porous organosilicate glass (SiCOH) with a CH3:Si ratio of 2:3 (Si₂₇C₁₈O₄₅H₅₄ model), one H2O molecule by transition-state theory on PBE0-D3(BJ) on r2SCAN+rVV10 geometries (remark: the same calculation in r2SCAN+rVV10 missed its lab check on average over such films; the glass is a bond-switching model; uncertain by an order of magnitude or more; a real film may be far more permeable; in some cells one of the path's saddles is unconfirmed, so the barrier may be too low, or a lower path may be missing) => log10 of the permeability coefficient in mol/(m·s·Pa) at infinite dilution and 200 °C, median over 5 simulation cells -11.9, log10 of the permeability coefficient in mol/(m·s·Pa) at infinite dilution and 400 °C, median over 5 simulation cells -12.2